Simulation summary

Li2O2 (lithium peroxide) (space group R-3, #148) by r²SCAN => formation energy -1.4 eV per atom [experiment: Li2O2 (P63/mmc): formation enthalpy = -151.9 kcal/mol (298 K)]
Ti3N2H (space group R3m, #160) by GGA-PBEsol => logarithmic mean energy of the phonons that couple 39.6 meV, London penetration depth without defects 51 nm, coherence length without defects 344 nm, spread of the superconducting gap over the Fermi surface 44 %, product of λ and the phonons' mean square energy 1137 meV²
Hf3TiC3N (space group Pm-3m) by r²SCAN => net magnetic moment 0.0 μB per atom
Cd2Pd2Ac (space group I4/mmm, #139) by r²SCAN => net magnetic moment 0.0 μB per atom
MoCaBa3O7 (space group P2_1/m, #11) by r²SCAN => energy above competing phases -2 meV/atom
KSbSe2 (space group Cc, #9) by r²SCAN+rVV10 => calculated band gap 1.6 eV
ZrTc (space group Pm-3m) by r²SCAN => calculated band gap 0.0 eV
PdSb5 (space group P-3m1, #164) by PBEsol with the coupling to phonons => Sommerfeld coefficient γ 14.42 mJ/(mol K²)
NaIO2F2 (space group P2/c, #13) by HSE => calculated band gap 5.6 eV
La2NBr (space group P6_3/mmc, #194) by r²SCAN => net magnetic moment 0.0 μB per atom
NaTlS2 (space group R-3m) by r²SCAN => formation energy -0.7 eV per atom
CrMoB (space group Fmmm, #69) by GGA-PBEsol => calculated band gap 0.0 eV
TlLaSnCl6 (space group P3) by r²SCAN+rVV10 => density 4.78 g/cm³, energy above competing phases 6 meV/atom, cohesive energy 3.95 eV/atom
ZrRhBe2 (space group Fm-3m) by r²SCAN => formation energy -0.4 eV per atom
OsRuSi2 (space group Fm-3m, #225), wavelength: 633, thickness: 10 by GGA-PBEsol => yellowness b* -5, chroma C* 5, share of sunlight that a flat surface absorbs 47 %, transmittance of daylight through a film 10 nm thick 33 %, width of the hyperbolic range of photon energy 0.00 eV, contrast of the reflectance between polarisations at 633 nm 0 points
NaSe (space group P63/mmc) by r²SCAN+rVV10 => net magnetic moment 0.0 μB per atom
KSc2F7 (space group Cmmm) by HSE => calculated band gap 8.3 eV
Na2GeTe3 (space group Cmc2_1, #36) by r²SCAN+rVV10 => density 3.87 g/cm³, energy above competing phases 94 meV/atom, cohesive energy 2.86 eV/atom
RbBiMo2O8 (space group Pccm) by r²SCAN (remark: or more) => electron mass in the heaviest direction 50 mₑ, hole mass in the heaviest direction 50 mₑ
Zn2CdCu2Ca (space group Cmmm, #65) by r²SCAN => width of the hyperbolic range of photon energy 0.00 eV, chroma C* 18, lightness L* 88, redness a* -1, yellowness b* 18, least plasma energy over polarisations 5.65 eV
Pd2BaSb2 (space group I4/mmm, #139) by r²SCAN => formation energy -0.9 eV per atom
SnAlSc (space group Cmcm, #63) by r²SCAN => volume 21 Å³ per atom
PdBr2F (space group Immm, #71) by r²SCAN+rVV10, for the best-conducting or the mean polarisation => photon energy at which transitions between bands give an ε2 of 1 for the best-conducting or the mean polarisation 1.02 eV
Zr2SiAsTe2 (space group P-4m2, #115) by r²SCAN => plasma energy in r2SCAN 3.75 eV, resistivity at 300 K of a square wire 8 nm wide in r2SCAN 26.8 μΩ cm, phonon-limited resistivity at 77 K by Ziman's formula in r2SCAN 2.30 μΩ cm, rise of the phonon-limited resistivity with temperature at 300 K in r2SCAN 0.382 % per K, Drude lifetime of the electrons at 300 K in r2SCAN 19.2 fs, ratio of the highest to the lowest resistivity by direction 26.73